DFT results

tetragonal Fe2HfF8 (110) surface (I-42m, #121), d_slab = 7.0 Å by HSE06 => theoretical energy band gap 3.9 eV
rhombohedral Cs5CuSb2 (11-20) surface (R-3m, #166), d_slab = 12.7 Å by LDA => theoretical energy band gap 0.4 eV